Computed values

low-cristobalite SiO2 (101) facet terminated by single silanols at 4.9/nm², Al atom (in C2H4Al; bonded to 2 C, and to 2 O of the surface) of the adsorbed product of the step O-AlEt2* → O-Al(CH2CH2)* + C2H6 (earlier: AlEt3 monomer binds at O-H and loses Et as C2H6), coverage 0.61 per nm²
functional: r2SCAN+rVV10
remark: the product may have lower forms
shortest bond length Al-C: 1.89 Å
longest bond length Al-C: 1.93 Å
shortest bond length Al-O (to the surface): 1.71 Å
longest bond length Al-O (to the surface): 1.95 Å
height above the adsorbate-free surface's top heavy atom: 0.8 Å